When PtSnTe3S (P3m1) is calculated with rVV10, the volume is 27.1 Å³ per atom.

We ran evGW0@r2SCAN on HfSnS4 (P3m1) (+1.5% biaxial strain in the (0001) plane) and found that its calculated band gap is 2.27 eV.

We ran HSE06 on KNaBa2Br6 (R3) (ε_biax = +0.75% in the (0001) plane) and found that its calculated smallest direct gap is 5.644 eV.

When MgAl2SeS2Te (P1) is calculated with SevenNet-0 (machine-learned potential), the shear modulus (Hill average) is 17.22 GPa, the Young's modulus (Hill average) is 44.39 GPa, the Poisson's ratio (Hill average) is 0.289, the longitudinal speed of sound in a polycrystal is 4.226 km/s, the transverse speed of sound in a polycrystal is 2.301 km/s and the elastic Debye temperature is 259.8 K.

We ran LDA on In2GeSTe2 (Fmm2) and found that its density of states within about 0.4 eV of the Fermi level is 0.395 states/eV per atom.

When Mo2NbSi2 (P4/mbm) is calculated with PBEsol, the formation energy is -0.42 eV per atom.

We ran AM05 on CuYIn (P63/mmc) and found that its volume is 20.9 Å³ per atom.

We ran HISS on Cu2ZnBr4 (P-42m) (at 4.5 GPa) (remark: without LO-TO splitting) and found that its highest zone-center phonon is 236 cm⁻¹.

When Ti2NiAu (P4mm) (ε_biax = -1.2% in the (100) plane) is calculated with SCAN, the density of states within about 0.2 eV of the Fermi level is 0.761 states/eV per atom and the mean Fermi velocity is 2.877 10⁵ m/s.

We ran r2SCAN on Sn2SeS3 (R-3m) and found that its calculated band gap is 1.08 eV.

When ZnInNO (Pmc21) is calculated with HISS+SOC, the volume is 13.4 Å³ per atom.

We ran TASK on MgCd3STe3 (Pm) and found that its calculated band gap is 1.79 eV.

We ran GAM on HgBe7S5Se3 (P3m1) and found that its electron effective mass is 0.90 electron masses.

We ran PET-OMAD-S (machine-learned potential) on WV3C4 (Amm2) (keeping the WSi3C4 lattice) (remark: without LO-TO splitting) and found that its highest zone-center phonon is 736 cm⁻¹.

When RuSn2 (I4/mcm) is calculated with r2SCAN-L, the density of states within about 0.2 eV of the Fermi level is 0.630 states/eV per atom.

We ran LDA on Ti2NiB2 (P4/mbm) and found that its density of states within about 0.2 eV of the Fermi level is 0.655 states/eV per atom.

When Au2AgPdIn2 (C2) is calculated with HSE06, the volume is 18.3 Å³ per atom.

We ran HSE06 on Pd3PtAl8 (Pm-3m) (remark: doubtful) and found that its density of states within about 0.4 eV of the Fermi level is 0.343 states/eV per atom.

When Zr3Se4Te2 (P-3m1) is calculated with rev-vdW-DF2, the volume is 27.5 Å³ per atom.

When Hf2Zr2Co4ZnCd (C2) is calculated with LAK (remark: doubtful: it includes the strain energy of another functional's geometry), the energy of mixing from HfZrCo2Zn and HfZrCo2Cd in the Imm2 structure is 1.069 meV/atom.

We ran TPSS on Mg2ZnSSe2 (Cmc21) (remark: doubtful: it includes the strain energy of another functional's geometry) and found that its formation energy is -1.15 eV per atom.

When Ag2CdZrTe4 (I-42m) is calculated with PBEsol, the formation energy is -0.29 eV per atom.

When Ba2HfO4 (Pbam) is calculated with HSE12, the transverse speed of sound in a polycrystal is 2.508 km/s and the elastic Debye temperature is 326.8 K.

We ran r2SCAN+D3(BJ) on Al2SnTe (I-42d) (remark: without LO-TO splitting) and found that its highest zone-center phonon is 346 cm⁻¹.